| crystal | case | theory | remark | segregation energy relative to a substitutional site in bulk Ru (negative = favorable segregation) [eV] |
|---|---|---|---|---|
| Nb at the (11$\bar{2}$3)[1$\bar{1}$00] symmetric tilt grain boundary of hcp Ru | Ru substitutional site, 2.0 Å off the boundary plane, 1 solute/0.83 nm² | r²SCAN | this method missed its lab check | -0.18 |